Calculated properties

Task: estimate the r²SCAN+rVV10 result for InGa3Te4 [P63mc, hexagonal].
Answer: B/G 1.58, longitudinal sound velocity 2.91 km/s, shear-wave speed cs 1.71 km/s, mean sound speed 1.89 km/s, Debye temperature (ΘD) 178 K and minimum lattice thermal conductivity 0.35 W/m·K

Task: estimate the r2SCAN result for Pd5Ag4 [I4/mmm, tetragonal] (remark: metallic, and in good metals electrons carry most of the heat).
Answer: B/G 3.11, longitudinal sound velocity 4.29 km/s, shear-wave speed cs 2.04 km/s, mean sound speed 2.29 km/s, Debye temperature (ΘD) 272 K and minimum lattice thermal conductivity 0.74 W/m·K

Q: What does r2SCAN give for BaCrCoP2 [I-4m2] (remark: metallic, and in good metals electrons carry most of the heat)?
A: The B/G is 1.48, the longitudinal sound velocity is 4.77 km/s, the shear-wave speed cs is 2.84 km/s, the mean sound speed is 3.15 km/s, the Debye temperature (ΘD) is 350 K and the minimum lattice thermal conductivity is 0.81 W/m·K.

Task: estimate the r2SCAN result for Y8P3S4 [C2/m] (remark: metallic, and in good metals electrons carry most of the heat).
Answer: B/G 1.53, longitudinal sound velocity 6.07 km/s, shear-wave speed cs 3.58 km/s, mean sound speed 3.97 km/s, Debye temperature (ΘD) 416 K and minimum lattice thermal conductivity 0.91 W/m·K